| compound | space group | case | functional | remark | result |
|---|---|---|---|---|---|
| MgCd4ZnS6 | Pm | neutral F interstitial, 24-atom cell | HSE | - | calculated widest gap near the Fermi level 2.537 eV; calculated gap between filled and empty levels 0.000 eV |
| RbK2H2F | I4/mmm | (110) surface, 11.2 Å film | MS0 | - | electron affinity 0.5 eV |
| Hf4SnGe (101) surface | P4/mcc, tetragonal | film thickness 8.4 Å | r²SCAN | - | work function 3.6 eV |
| PtCoO2 | R-3m | Zr substituting for Pt, 1 in 7 | r²SCAN | - | lattice constant a 2.841 Å; lattice constant c 17.96 Å; mean distance from the doped site to its 2 nearest neighbours 2.066 Å; change in volume per atom 2.325 % |
| Ru4Pt3 (110) surface | I4/mmm, tetragonal | film thickness 9.5 Å | r²SCAN+D3(BJ)-ATM+SOC | - | work function 5.2 eV |
| Ti3Ir2In3 | P-62m | - | PET-MAD-S 1.6 (machine-learned potential) | - | lowest optical phonon at the zone centre (negative if imaginary) 79.36 cm⁻¹ |
| Ni3InAl2 | - | (110)-oriented film, approximately 8 Å thick, indexed in the unit cell of the ordered structure | r²SCAN-L | - | density of states within about 0.2 eV of the Fermi level 0.485 states/eV per atom |
| Pt2Ni2Cu5Al (100) surface | C2, monoclinic | film thickness 6.3 Å | HSE | - | density of states within about 0.2 eV of the Fermi level 0.287 states/eV per atom |
| Pt4AgZn5 | P4/mmm, tetragonal | neutral Pt vacancy (site 2 of 2), 40-atom cell, μi = μi(pure element) | GGA-PBEsol | - | formation energy 1.4 eV |
| Fe2Co2PtNi | P3m1, trigonal | neutral Co antisite on the Pt site, simulation box of 36 atoms | r²SCAN | - | density of states within about 0.4 eV of the Fermi level 0.605 states/eV per atom; spin polarisation near the Fermi level -58.24 %; net spin moment of the cell 65.34 μB; largest spin moment on one atom 3.134 μB |
| Mg2AgAlS4 | I-42m, tetragonal | - | LDA | - | mean electronic relative permittivity 4.986; long-wavelength refractive index (mean over directions) 2.233; birefringence (extraordinary less ordinary index) -0.070 |
| Sc4AsSb3 | Cmmm, orthorhombic | Se-on-As substitution, 1 in every 4 substituted | LDA | doubtful: it includes the strain energy of another functional's geometry | substitution energy -0.9 eV |
| Ca3STe2 (10-10) surface | P63/mmc, hexagonal | film thickness 7.3 Å | LDA | doubtful: the cells may differ in a second way, such as a distortion that only some of them made, so their differences needn't come from the stated change | ionization potential 4.2 eV |
| TaPt5 | - | (110)-oriented film, slab thickness ca. 14 Å, Miller indices {311} referred to the underlying cubic lattice | r²SCAN | - | calculated band gap 0.0 eV |
| Hg2Zn3S4Se | Cm | (010) surface, 7.9 Å film | HSE | - | mean distance to the nearest neighbour 2.344 Å; distance between the film's outermost nuclei 6.545 Å; shortest distance between two atoms 2.267 Å |
| Cs2LaAgI6 | - | (10-10)-oriented film, film thickness ~7 Å | GGA-PBEsol | - | electron affinity 2.4 eV |
| AgGaTe2 (silver gallium ditelluride) | R3m, rhombohedral | neutral Ga vacancy, simulation box of 28 atoms | GGA-PBEsol | - | density of states within about 0.4 eV of the Fermi level 0.331 states/eV per atom |
| BaPtAl6 | P4/mmm | neutral Pt interstitial, 32-atom cell | GGA-PBEsol | - | density of states within about 0.4 eV of the Fermi level 0.299 states/eV per atom |
| Mn4ZnGaC2 | P-6m2, hexagonal | neutral Ga vacancy, simulation box of 32 atoms | GGA-PBEsol | - | density of states within about 0.4 eV of the Fermi level 0.683 states/eV per atom; spin polarisation near the Fermi level -4.07 %; net spin moment of the cell 30.14 μB; largest spin moment on one atom 1.921 μB |
| Sr2Au4AlSn3 | P-4m2 | - | GGA-PBEsol | - | density of states within about 0.4 eV of the Fermi level 0.387 states/eV per atom |
| Hf4C2SbAs | P-6m2 | (11-20) surface, 8.4 Å film | HSE | - | density of states within about 0.2 eV of the Fermi level 0.276 states/eV per atom |
| Ca2SnO4 | Pbam | Na substituting for Ca, 1 in 8 | r²SCAN | - | lattice constant a 5.742 Å; lattice constant b 9.747 Å; lattice constant c 3.263 Å; mean distance from the doped site to its 7 nearest neighbours 2.509 Å; change in volume per atom 0.177 % |
| Y2Ir4CuP3 | P-4m2, tetragonal | neutral Y vacancy, 40-atom cell, μi = μi(pure element) | r²SCAN+SOC | doubtful: it includes the strain energy of another functional's geometry | formation energy 4.3 eV |
| NaSr2LaS4 | P2/m, monoclinic | neutral S vacancy (next to 1 La, 2 Na and 3 Sr), simulation box of 32 atoms | GGA-PBEsol | doubtful: the moment doesn't fit the electron count, so bands are partly filled on this k-mesh | net spin moment of the cell 1.091 μB; largest spin moment on one atom 0.055 μB |